shorted metal/ZnO/metal structure ((0001)-oriented wurtzite film, Re(0001) electrodes), N = 8 cation planes, hexagonal close-packed Re strained to the film, monodomain / r2SCAN+rVV10 (remark: not checked against measurements) / lower principal strain of the electrode to fit the film (positive if tensile): 1.4 % / higher principal strain of the electrode to fit the film (positive if tensile): 1.4 %